Q: What does VASP (PBEsol with hybrid band edges) give for GaAs, doped with 10^18.5 cm⁻³ Ge, grown at 480 °C with anion share 0.8 (remark: an upper limit)?
A: The log₁₀ of the hole density in cm⁻³ is 0.0000.

Q: What does our DFT code (r²SCAN) give for Si, doped with 10^20.16 cm⁻³ Ga, grown at 900 °C?
A: The log₁₀ of the hole density in cm⁻³ is 20.16 and the acceptor energy level is 0.0398 eV.

Q: What does HSE (25% exact exchange in Si, 33% in Ge) defect energies with mass action give for as-grown Si:B (B concentration 10^19.5 cm⁻³, growth at 1200 °C)?
A: The log₁₀ of the hole density in cm⁻³ is 19.50 and the supersaturation of the dopant is -0.0864 eV.

Q: What does our DFT code (r²SCAN) give for GaAs grown in a hydrogen ambient (10^0 bar, 850 °C, anion share 0.5) with Be at a doping level of 10^19.65 cm⁻³?
A: The log₁₀ of the hole density in cm⁻³ is 19.65, the acceptor energy level is 0.0202 eV and the supersaturation of the dopant is -0.541 eV.

Task: estimate the DFT code (r²SCAN) result for BP, doped with 10^18.54 cm⁻³ Si, grown at 1100 °C with anion share 0 and 10^−1 bar of hydrogen, annealed at 700 °C.
Answer: log₁₀ of the hole density in cm⁻³ 18.28, acceptor energy level 0.0762 eV, log10 of the solubility limit in cm⁻³ 19.48 and supersaturation of the dopant -0.447 eV

Q: What does VASP (PBEsol) give for BP, doped with 10^17.15 cm⁻³ Zn, grown at 1100 °C with anion share 0 and 10^−1 bar of hydrogen, annealed at 700 °C?
A: The log₁₀ of the hole density in cm⁻³ is 16.75, the acceptor energy level is 0.148 eV and the supersaturation of the dopant is 0.882 eV.

Task: estimate the DFT code (r²SCAN) result for WS2 doped to 10^20.17 cm⁻³ with niobium, grown at 1050 °C in 10^−3.5 bar of hydrogen with the anion chemical potential a fraction 0.6 of the way from the anion-poor to the anion-rich limit, and subsequently annealed at 600 °C (remark: hydrogen from H2 or its compound with the anion, whichever gives it the lower chemical potential).
Answer: log₁₀ of the hole density in cm⁻³ 20.17, acceptor energy level 0.110 eV, log10 of the solubility limit in cm⁻³ 20.72 and supersaturation of the dopant -0.363 eV

Task: estimate the VASP (PBEsol with hybrid band edges) result for GaP, doped with 10^18.5 cm⁻³ Zn, grown at 1000 °C with anion share 0.7.
Answer: log₁₀ of the hole density in cm⁻³ 18.33, log10 of the solubility limit in cm⁻³ 19.54 and supersaturation of the dopant -0.487 eV

Q: What does HSE (33% exact exchange) defect energies in mass action give for SnS doped to 10^18 cm⁻³ with sodium, grown at 300 °C in 10^−2 bar of hydrogen with the anion chemical potential a fraction 1 of the way from the anion-poor to the anion-rich limit, and subsequently annealed at 250 °C (remark: hydrogen from H2 or its compound with the anion, whichever gives it the lower chemical potential)?
A: The log₁₀ of the hole density in cm⁻³ is 18.22 and the supersaturation of the dopant is -0.209 eV.

Q: What does HSE06 defect energies with mass action give for arsenic-doped WSe2 with a dopant concentration of 10^18.9 cm⁻³, grown at 1025 °C and anion share 0.25?
A: The log₁₀ of the hole density in cm⁻³ is 17.94 and the supersaturation of the dopant is -0.355 eV.

Task: estimate the VASP (PBEsol) result for germanium-doped BAs with a dopant concentration of 10^18.76 cm⁻³, grown at 900 °C and anion share 0.5.
Answer: log₁₀ of the hole density in cm⁻³ 18.76, acceptor energy level 0.0490 eV, log10 of the solubility limit in cm⁻³ 18.67 and supersaturation of the dopant 0.0288 eV

Task: estimate the VASP (PBEsol with hybrid band edges) result for as-grown Ge:Ga (Ga concentration 10^19.1 cm⁻³, growth at 900 °C).
Answer: log₁₀ of the hole density in cm⁻³ 19.10 and supersaturation of the dopant -0.878 eV

Q: What does HSE06 defect energies in mass-action equilibrium give for GaSe doped with cadmium (10^17.3 cm⁻³) and tellurium (10^20.7 cm⁻³) at a growth temperature of 900 °C and an anion share of 0.8?
A: The log₁₀ of the hole density in cm⁻³ is 15.94 and the log10 of the compensating charge density in cm⁻³ is 15.46.

Task: estimate the VASP (PBEsol with hybrid band edges) result for as-grown Si:B (B concentration 10^18.5 cm⁻³, growth at 700 °C).
Answer: log₁₀ of the hole density in cm⁻³ 18.50, log10 of the solubility limit in cm⁻³ 18.76 and supersaturation of the dopant -0.0954 eV

Task: estimate the DFT code (r²SCAN) result for silicon containing 10^20 Ga atoms/cm³ and 10^16 Sb atoms/cm³, heat-treated at 300 °C following growth in a 10^−1 bar hydrogen ambient at 900 °C.
Answer: log₁₀ of the hole density in cm⁻³ 20.00, log10 of the solubility limit in cm⁻³ 20.09 and supersaturation of the dopant -0.0435 eV

Task: estimate the VASP (PBEsol) result for SiGe alloy (Ge content: 5%, B concentration: 10^18.1/cm³, growth: 650 °C in 10^−1 bar hydrogen, post-growth anneal: 300 °C).
Answer: log₁₀ of the hole density in cm⁻³ 18.07

Task: estimate the DFT code (r²SCAN) result for nitrogen-doped Cu2O with a dopant concentration of 10^18 cm⁻³, grown at 450 °C and anion share 0.4.
Answer: log₁₀ of the hole density in cm⁻³ 18.70 and supersaturation of the dopant 0.567 eV

Q: What does VASP (PBEsol) give for silicon doped with 10^19.8 boron atoms/cm³ and 10^18.4 antimony atoms/cm³ at a growth temperature of 850 °C?
A: The log₁₀ of the hole density in cm⁻³ is 19.78, the log10 of the compensating charge density in cm⁻³ is 18.01, the log10 of the solubility limit in cm⁻³ is 19.60 and the supersaturation of the dopant is 0.0577 eV.

Task: estimate the HSE (33% exact exchange) defect energies with PBEsol corrections in mass action result for AlSb:Zn (50% GaSb, [Zn] = 10^17.6 cm⁻³, growth temperature 500 °C, anion share 0.27).
Answer: log₁₀ of the hole density in cm⁻³ 17.53

Task: estimate the VASP (PBEsol with hybrid band edges) result for GaSb, doped with 10^19 cm⁻³ Mg, grown at 550 °C with anion share 0.5.
Answer: log₁₀ of the hole density in cm⁻³ 19.00, log10 of the compensating charge density in cm⁻³ 15.24 and supersaturation of the dopant -0.0224 eV

Task: estimate the VASP (PBEsol with hybrid band edges) result for zinc-doped GaAs with a dopant concentration of 10^18.5 cm⁻³, grown at 400 °C and anion share 0.67.
Answer: log₁₀ of the hole density in cm⁻³ 18.50, acceptor energy level 0.0223 eV and supersaturation of the dopant -0.165 eV

Task: estimate the VASP (PBEsol) result for 4H-SiC, doped with 10^20.4 cm⁻³ Al, grown at 2200 °C with anion share 1.
Answer: log₁₀ of the hole density in cm⁻³ 20.40, acceptor energy level 0.160 eV, log10 of the solubility limit in cm⁻³ 20.70 and supersaturation of the dopant -0.298 eV

Task: estimate the VASP (PBEsol with hybrid band edges) result for phosphorus-doped ZnTe with a dopant concentration of 10^20 cm⁻³, grown at 1000 °C and anion share 0.98.
Answer: log₁₀ of the hole density in cm⁻³ 19.74, acceptor energy level 0.0447 eV, log10 of the solubility limit in cm⁻³ 18.71 and supersaturation of the dopant 0.570 eV

Q: What does VASP (PBEsol with hybrid band edges) give for magnesium-doped GaAs with a dopant concentration of 10^18 cm⁻³, grown at 1000 °C and anion share 0.25?
A: The log₁₀ of the hole density in cm⁻³ is 17.96, the acceptor energy level is 0.0203 eV, the log10 of the solubility limit in cm⁻³ is 19.10 and the supersaturation of the dopant is -0.542 eV.